Rh3Zn2Al [Cmmm], (010) face, 6.3 Å thick film by PBEsol -> work function Φ 4.9 eV
NbPd [C2/m], (100) face, 4.5 Å thick film by r2SCAN -> work function Φ 4.3 eV
Pu [Fddd], (010) face, 9.7 Å thick film by HSE06 -> work function Φ 3.1 eV
Ba4Mg3 [I4/mmm], (101) surface, 12.5 Å film by PBEsol -> work function Φ 2.6 eV
Cu2NiO3 [Pmmn], (010) face, 18.7 Å thick film by r2SCAN (remark: not the ground state; doubtful) -> work function Φ 4.8 eV
RhPd5 [P4/mmm], (101) surface, 8.0 Å film by PBEsol -> work function Φ 5.0 eV
Ta2CSb2 [R-3m], sheet, 1 layer by r2SCAN+D3(BJ) (remark: doubtful) -> work function Φ 4.5 eV
MgYAu2 [P63/mmc], (10-10) surface, 8.0 Å film by PBEsol -> work function Φ 3.9 eV
Pd4Cu5 [I4/mmm], (100) face, 8.0 Å thick film by SOGGA -> work function Φ 4.6 eV
ordered Ta0.8Nb0.2C [I4/m], (001) face, 4.4 Å thick film by HSE12s -> work function Φ 3.1 eV
MnNiGe [Pnma], (001) face, 7.0 Å thick film by HSE06 -> work function Φ 4.4 eV
Cu5Si [P-62m], (10-10) face, 11.4 Å thick film by HSE12s -> work function Φ 4.2 eV
HfCo6Zn5 [Cmmm], (010) face, 18.2 Å thick film by HSE06 (remark: doubtful: the cells may be in different spin or electronic states, so their differences needn't come from the stated change) -> work function Φ 4.6 eV
USb [Pm-3m], (110) face, 7.8 Å thick film by PBEsol -> work function Φ 3.8 eV
Hf2TiN [Immm], (010) face, 10.2 Å thick film by HSE12s -> work function Φ 3.4 eV
LaNiCu2 [R3m], (11-20) face, 6.2 Å thick film by r2SCAN+rVV10 -> work function Φ 3.5 eV
MgSc2Pt2 [P4/mbm], (100) face, 7.5 Å thick film by LDA -> work function Φ 3.1 eV
Ta4W4Mo3 [C2/m], (110) face, 8.9 Å thick film by HISS -> work function Φ 4.7 eV
FeCoPt4Ni4 [P4mm], (110) face, 5.6 Å thick film by HSE06 -> work function Φ 4.8 eV
AgAl [C2/m], (100) face, 8.2 Å thick film by vdW-DF-C09 -> work function Φ 4.3 eV
IrCu3 [P4/nmm], (100) face, 8.0 Å thick film by PBEsol -> work function Φ 4.8 eV
LuNiAl2 [Cmcm], (001) face, 10.2 Å thick film by HSE06 (remark: doubtful: the k-mesh, or the interpolation on it, may be too coarse) -> work function Φ 4.0 eV
Sr2CaAu2 [P4/mbm], (100) face, 12.1 Å thick film by MS-PBEl -> work function Φ 2.5 eV
LaCo2P2 [P4/nmm], (100) face, 6.0 Å thick film by r2SCAN+rVV10 (remark: doubtful) -> work function Φ 3.7 eV